Calculated properties

HSE06 predicts that the (0 0 1) facet of orthorhombic Ni₄Al (Imma) (d_slab = 11.9 Å) (remark: doubtful: the cells may be in different spin or electronic states, so their differences needn't come from the stated change) has a total magnetic moment per atom of 0.5 Bohr magnetons per atom.
HSE06 predicts that the (0 1 0) facet of orthorhombic BaNiF₄ (Cmc2₁) (d_slab = 21.6 Å) has a total magnetic moment per atom of 0.3 Bohr magnetons per atom.
HISS gives the (1 0 1) facet of tetragonal Mn₂NiAl₃ (P4/mmm) (d_slab = 8.0 Å) a total magnetic moment per atom of 1.3 Bohr magnetons per atom.
HSE06 gives the (1 0 0) facet of orthorhombic CuMoO₄ (Cmcm) (d_slab = 8.4 Å) (remark: doubtful) a total magnetic moment per atom of 0.2 Bohr magnetons per atom.
PBEsol gives monoclinic Fe₃Co₈Pd₂ (C2/m) a total magnetic moment per atom of 1.7 Bohr magnetons per atom.
optB88-vdW predicts that the (010) surface of IrIn2BiO8 (Cmmm) (3.5 Å film) (remark: not the ground state) has a total magnetic moment per atom of 0.2 Bohr magnetons per atom.
r2SCAN gives tetragonal MnCoFe₂Pd₆Ni₆ (I4mm) a total magnetic moment per atom of 1.2 Bohr magnetons per atom.
r2SCAN predicts that the (1 0 1) facet of tetragonal CsCo₂S₂ (I4/mmm) (d_slab = 7.1 Å) has a total magnetic moment per atom of 1.0 Bohr magnetons per atom.
mBEEF gives a 2D sheet of orthorhombic VS₂ (Cmce) (3-layer-thick film) a total magnetic moment per atom of 0.3 Bohr magnetons per atom.
MVS gives a (001) thin film of CaCrO₃ (≈8-Å-thick layer) (remark: not the ground state) a total magnetic moment per atom of 0.4 Bohr magnetons per atom.
r2SCAN gives monoclinic Co₅Pt₃Ge₄ (Pm) a total magnetic moment per atom of 0.6 Bohr magnetons per atom.
WC predicts that the (101̄0) facet of rhombohedral PdNiCu₂ (R3̄m) (d_slab = 4.5 Å) has a total magnetic moment per atom of 0.1 Bohr magnetons per atom.
HSE06 gives the (0 1 0) facet of orthorhombic MnFeGe (Pmmn) (d_slab = 9.4 Å) a total magnetic moment per atom of 2.2 Bohr magnetons per atom.
HSE06 gives the (112̄0) facet of rhombohedral V₆WO₁₂ (R3̄) (d_slab = 8.9 Å) a total magnetic moment per atom of 0.6 Bohr magnetons per atom.
PBEsol+SOC predicts that monoclinic MnPdPt₄ (C2/m) (remark: not the ground state) has a total magnetic moment per atom of 0.7 Bohr magnetons per atom.
HSE06 gives the (0 1 0) facet of orthorhombic Fe₂Pt₃ (Fdd2) (d_slab = 12.9 Å) (remark: doubtful: the cells may be in different spin or electronic states, so their differences needn't come from the stated change) a total magnetic moment per atom of 1.6 Bohr magnetons per atom.
WC predicts that cubic CsRbMnI₆ (F4̄3m) has a total magnetic moment per atom of 0.3 Bohr magnetons per atom.
r2SCAN predicts that Fe2Ga (P21/m) has a total magnetic moment per atom of 1.7 Bohr magnetons per atom.
PBEsol gives monoclinic PtNi₆Zn₂ (C2/m) a total magnetic moment per atom of 0.2 Bohr magnetons per atom.
rVV10 predicts that a sheet of HfVS2Se2 (Cm) (2 layers) has a total magnetic moment per atom of 0.2 Bohr magnetons per atom.
HSE06 gives the (001) surface of Nb4CrN5 (I4/m) (4.3 Å film) a total magnetic moment per atom of 0.3 Bohr magnetons per atom.
PBEsol gives the (1 0 0) facet of α-NdB₃O₆ (d_slab = 7.9 Å) a total magnetic moment per atom of 0.3 Bohr magnetons per atom.
PBEsol gives the (11-20) surface of Co2AgCu (R3m) (3.9 Å film) a total magnetic moment per atom of 0.9 Bohr magnetons per atom.
GAM predicts that triclinic BaSrIrBiO₆ (P1) has a total magnetic moment per atom of 0.2 Bohr magnetons per atom.
HSE06 gives the (1 0 0) facet of tetragonal Co₃Si (I4/mmm) (d_slab = 5.3 Å) a total magnetic moment per atom of 1.2 Bohr magnetons per atom.
PBEsol predicts that the (0 0 1) facet of monoclinic K₂IrO₄ (C2/m) (d_slab = 5.8 Å) has a total magnetic moment per atom of 0.1 Bohr magnetons per atom.
HSE06 gives the (101̄0) facet of hexagonal Zr₃Mn₃Ge₂Si (P6̄2m) (d_slab = 17.0 Å) a total magnetic moment per atom of 1.0 Bohr magnetons per atom.
HSE06 gives orthorhombic UPO₄Cl (Cmcm) a total magnetic moment per atom of 0.3 Bohr magnetons per atom.
r2SCAN predicts that tetragonal CoPt₂Ni (P4/mmm) has a total magnetic moment per atom of 0.9 Bohr magnetons per atom.
r2SCAN predicts that a (001) thin film of RuInO₄ (~8 Å thick, indexed on the ordered crystal's axes, outermost O replaced by S) has a total magnetic moment per atom of 0.0 Bohr magnetons per atom.
PBEsol predicts that a (100) thin film of Co₃Ga (t ≈ 7 Å, outermost Ga atoms replaced with Al) has a total magnetic moment per atom of 1.0 Bohr magnetons per atom.
PBEsol+U gives the (1 0 0) facet of tetragonal TmNi₂P₂ (I4/mmm) (d_slab = 3.8 Å) a total magnetic moment per atom of 0.2 Bohr magnetons per atom.